First-principles data

beta-gallium sesquioxide (#12), H–vacancy defect pair (Hᵢ–V_Ga), lowest-energy structure taken separately for each charge / hybrid DFT (HSE06) (remark: the supercell may bias an open shell's anisotropy; not checked against measurements) / lowest eigenvalue of the elastic dipole tensor in charge state -1, with the Fermi level at the VBM (positive for lattice expansion): -11.6 eV / P2 (principal elastic dipole components ordered P1 ≤ P2 ≤ P3, positive = expansive), q = -1, EF = E_VBM: -4.0 eV / elastic dipole tensor, max. principal value (q = -1, EF at VBM, > 0 for expansion): 6.5 eV
4H-carborundum, vacancy–As defect pair (V_C–As_Si), lowest-energy structure taken separately for each charge / DFT (r2SCAN) (remark: not checked against measurements) / lowest eigenvalue of the elastic dipole tensor in charge state 0 (positive for lattice expansion): -11.6 eV / second-largest principal component of the elastic dipole tensor for charge state 0 (positive if the defect expands the lattice): 4.8 eV / elastic dipole tensor, max. principal value (q = 0, > 0 for expansion): 13.6 eV
beta-Si3N4 (P63/m), C on N's site next to a vacancy of N, in its lowest form at each charge / DFT (r2SCAN) (remark: the supercell may bias an open shell's anisotropy; not checked against measurements) / lowest eigenvalue of the elastic dipole tensor in charge state -1, with the Fermi level at the VBM (positive for lattice expansion): -8.5 eV / P2 (principal elastic dipole components ordered P1 ≤ P2 ≤ P3, positive = expansive), q = -1, EF = E_VBM: 3.7 eV / elastic dipole tensor, max. principal value (q = -1, EF at VBM, > 0 for expansion): 9.6 eV
diamond cubic elemental silicon, substitutional Rh dopant (Rh_Si), lowest-energy structure taken separately for each charge / hybrid DFT (HSE06) / lowest eigenvalue of the elastic dipole tensor in charge state 0 (positive for lattice expansion): -5.7 eV / second-largest principal component of the elastic dipole tensor for charge state 0 (positive if the defect expands the lattice): -4.8 eV / elastic dipole tensor, max. principal value (q = 0, > 0 for expansion): 3.3 eV
low quartz (silicon(IV) oxide), Ga atom occupying a Si lattice site (Ga_Si), lowest-energy structure taken separately for each charge / HSEsol (remark: the supercell may bias an open shell's anisotropy; not checked against measurements) / lowest eigenvalue of the elastic dipole tensor in charge state +1, with the Fermi level at the VBM (positive for lattice expansion): -2.4 eV / P2 (principal elastic dipole components ordered P1 ≤ P2 ≤ P3, positive = expansive), q = +1, EF = E_VBM: 2.0 eV / elastic dipole tensor, max. principal value (q = +1, EF at VBM, > 0 for expansion): 3.8 eV
hafnium(IV) oxide (HfO₂) (#29), O self-interstitial (Oᵢ), lowest-energy structure taken separately for each charge / DD-r²SCAN (remark: not checked against measurements) / lowest eigenvalue of the elastic dipole tensor in charge state -2, with the Fermi level at the VBM (positive for lattice expansion): 2.7 eV / P2 (principal elastic dipole components ordered P1 ≤ P2 ≤ P3, positive = expansive), q = -2, EF = E_VBM: 9.7 eV / elastic dipole tensor, max. principal value (q = -2, EF at VBM, > 0 for expansion): 21.1 eV
sapphire (aluminum(III) oxide), H–C defect pair (Hᵢ–C_O), lowest-energy structure taken separately for each charge / DD-r²SCAN (remark: the supercell may bias an open shell's anisotropy; not checked against measurements) / lowest eigenvalue of the elastic dipole tensor in charge state 0 (positive for lattice expansion): 5.6 eV / second-largest principal component of the elastic dipole tensor for charge state 0 (positive if the defect expands the lattice): 7.0 eV / elastic dipole tensor, max. principal value (q = 0, > 0 for expansion): 20.4 eV
HfZrO4 (Pc), interstitial Mn, an ordered alloy, in the lowest form on its migration path / DFT-PBEsol (remark: a rival form or path lies close; the supercell may bias an open shell's anisotropy; not checked against measurements) / lowest eigenvalue of the elastic dipole tensor in charge state +3, with the Fermi level at the VBM (positive for lattice expansion): 11.4 eV / P2 (principal elastic dipole components ordered P1 ≤ P2 ≤ P3, positive = expansive), q = +3, EF = E_VBM: 12.6 eV / elastic dipole tensor, max. principal value (q = +3, EF at VBM, > 0 for expansion): 28.4 eV